Calculated properties

clean copper (111) surface, reaction acetone → C3H5O* + H* (by C-H scission), 0.88 nm² of surface per supercell; optB88-vdW//r2SCAN+rVV10 (remark: r2SCAN+rVV10 missed its lab check on barriers); activation barrier (from the adsorbed state) 1.07 eV; transition-state energy (relative to the separated reactants) 0.57 eV
monoclinic HfO$_2$(001) with a bridging hydroxyl coverage of 7.6 OH/nm², reaction O-H* + AlMe2Cl → O-AlMeCl* + CH4 (first ligand exchange), slab model with a 1.06 nm² lateral cell; ωB97M-V//r2SCAN+rVV10 (remark: r2SCAN+rVV10 missed its lab check on barriers); activation barrier (from the adsorbed state) 0.55 eV; transition-state energy (relative to the separated reactants) -1.78 eV; reverse barrier (from the adsorbed products) 2.45 eV
otherwise hydrogen-terminated Ge(001) 2x1 surface, reaction GeH3* + H* → GeH2* + H2(g) (elimination from an adsorbed fragment; the group's H leaves with the other site's H) at the two atoms of one dimer (Ge-GeH3 and Ge-H), slab model with a 2.56 nm² lateral cell; HSE06-D3(BJ)//r2SCAN+rVV10 with a ωB97M-V cluster correction (remark: not checked against measurements; a lower path may exist; may be too high, as the path was followed without spin); activation barrier 2.25 eV
otherwise hydrogen-terminated Si(001) 2x1 surface, reaction GeH3* → GeH* + H2(g) (elimination from an adsorbed fragment; the group's H leaves with one of its own H atoms) at the two atoms of one dimer (Si-GeH3 and Si-H), slab model with a 2.36 nm² lateral cell; ωB97M-V//r2SCAN+rVV10 (remark: not checked against measurements; a higher saddle may lie on the way; the surface rearranged as it relaxed); activation barrier 1.85 eV; reverse barrier (from the adsorbed products) 0.50 eV
hydroxylated α-Al2O3(0001), with 15.3 bridging OH per nm², reaction O-H* + InMe3 → O-InMe2* + CH4 (first ligand exchange), 1.37 nm² cell; HSE06-D3(BJ)//r2SCAN+rVV10 (remark: r2SCAN+rVV10 missed its lab check on barriers); activation barrier (from the adsorbed state) 1.11 eV; transition-state energy (relative to the separated reactants) -0.24 eV; reverse barrier (from the adsorbed products) 1.53 eV
am-SiO$_2$ with 4.1 F per nm² of surface, etch step (*O)2SiF2 + F(g) → (*O)SiF3 + *O• (F• breaking the Si-O back bond, from the Si side), starting geometry around one Si atom: Si-F bonds of 1.56 and 1.58 Å, Si-O bonds of 1.60 and 1.61 Å, in a cell of 1.45 nm²; r2SCAN+rVV10 (remark: this method missed its lab check on barriers; one patch of a glass that a learned potential made; one site of one small amorphous model; semilocal DFT tends to lower or remove radicals' barriers; the saddle covers only a later part of the step; the surface is metastable, as it has a lower form); activation barrier (from the start of the path) 0.07 eV; transition-state energy (relative to the separated reactants) -0.44 eV; overall barrier (largest rise from any state to a later one) 0.07 eV
noncrystalline Si$_3$N$_4$ having NH$_2$ at 4.3 per nm² and NH at 4.3 per nm², plus the surface species produced by Mo(cht)(CO)$_3$ → Mo(cht)(CO)$_2$* + CO, reaction Mo(cht)(CO)2* + H2 → Mo(cht)(CO)(H2)* + CO, 1.16 nm² of surface per supercell; r2SCAN+rVV10 (remark: not checked against measurements; its edge-sharing tetrahedra may be unusually reactive; one patch of a glass that a learned potential made; the slab has a lower form); activation barrier (from the adsorbed state) 2.00 eV; transition-state energy (relative to the separated reactants) 1.92 eV; reaction energy (from the separated reactants to the adsorbed products) 1.30 eV; reaction energy (from the separated reactants to the separated products) 1.48 eV; desorption energy of the gaseous product 0.18 eV
amorphous Ta$_2$O$_5$ film surface with an areal OH density of 4.7/nm², reaction O-H* + MoO2Cl2 → O-MoOCl2(OH)*, 1.27 nm² of surface per supercell; HSE06-D3(BJ)//r2SCAN+rVV10 (remark: r2SCAN+rVV10 missed its lab check on barriers; a lower path may exist; a proton moves first, over the path's highest saddle; includes a surface proton's move; one patch of a glass that a learned potential made; other bonds change too; the slab has a lower form); activation barrier (from the adsorbed state) 0.19 eV
Nb(110) whose terrace holds 0.8 F atoms per nm², etch step *NbO + *F → NbOF(g) (the Nb is an adatom, and takes F from the terrace), periodic surface cell, 1.23 nm² in area; RPBE//r2SCAN+rVV10 (remark: not checked against measurements; its electronic state is in doubt); activation barrier 0.74 eV; reverse barrier (from the adsorbed products) 0.69 eV
W(110) whose terrace holds 3.5 O atoms per nm², etch step *WO2 + *O → WO3(g) (the W is an adatom, and takes O from the terrace), periodic surface cell, 1.13 nm² in area; r2SCAN+rVV10 (remark: not checked against measurements); activation barrier 0.80 eV; reverse barrier (from the adsorbed products) 0.17 eV; overall barrier (largest rise from any state to a later one, desorption included) 7.16 eV
bare Co(0001), reaction [C2H3O2]* + MoCl5 → Cl* + [C2H3O2]MoCl4* at a full inhibitor layer of acetic acid (bound by AcOH → C2H3O2* + ½ H2; 6.8 per nm²), 1.47 nm² cell; rev-vdW-DF2//r2SCAN+rVV10 (remark: not checked against measurements; an unconfirmed saddle; the adsorbed precursor is ionized, so this holds only at about one per cell); activation barrier (from the adsorbed state) 1.89 eV
7 at.% F-doped silica glass (SiOF) modeled as Si$_{36}$F$_8$O$_{68}$, reaction Si-F + HF → Si-F + HF of one molecule with one Si-F bond, bond with the minimum transition-state energy among those sampled; rev-vdW-DF2 on r2SCAN+rVV10 geometries (remark: barely checked against measurements; the glass is a bond-switching model; probably about 0.2 eV too low, to judge by coupled cluster on molecules); activation barrier (from the molecule's lowest state beside the bond) 1.28 eV
Si$_{0.5}$Ge$_{0.5}$(100)(2×1) at 1 ML Cl coverage (one Cl on each dimer atom), reaction SiH4 → SiH3* + H* (opening one of the surface's Si-Ge bonds), 1.22 nm² of surface per supercell; optB88-vdW//r2SCAN+rVV10 (remark: r2SCAN+rVV10 missed its lab check on barriers; one random arrangement of the alloy); activation barrier (from the adsorbed state) 1.81 eV; transition-state energy (relative to the separated reactants) 1.62 eV
amorphous hydrogenated silicon with 10 at.% hydrogen content (simulated as H$_{12}$Si$_{108}$), reaction Si-Si + HF → Si-F + H-Si of one molecule with one Si-Si bond, scission of a representative 2.36 Å Si–Si bond, attacked end attached to 4 Si, leaving end to 4 Si at 88°, 102° and 111° relative to the scissile bond; r2SCAN on r2SCAN+rVV10 geometries (remark: barely checked against measurements; a learned potential made the glass; probably about 0.2 eV too low, to judge by coupled cluster on molecules; the highest of 2 saddles); activation barrier (from the molecule's lowest state beside the bond) 1.01 eV
clean Si$_{0.75}$Ge$_{0.25}$(001)-(2×1) at the in-plane lattice constant of Si (−1.0% strain), reaction AsH3(g) → AsH2* + H* (dissociative adsorption) at the two atoms of one dimer (bare Ge and bare Ge), slab model with a 2.36 nm² lateral cell; HSE06-D3(BJ)//r2SCAN+rVV10 (remark: r2SCAN+rVV10 missed its lab check on barriers; one random arrangement of the alloy; the adsorbed state is at another site); activation barrier (from the adsorbed state) 0.98 eV
clean Si(001)-2×1, strained by +3.0% in its plane, reaction Sb (second layer) + Si (top layer) → Sb (top layer) + Si (second layer) (direct exchange between the top two layers; the two bonded atoms swap places directly, with no adatom or vacancy to help), 2.51 nm² cell; HSE06-D3(BJ)//r2SCAN+rVV10 (remark: not checked against measurements; a bare dimer is flat rather than buckled in some state; its electronic state is in doubt; on this stretched face a flat dimer may be lower); activation barrier 0.95 eV; reverse barrier 1.85 eV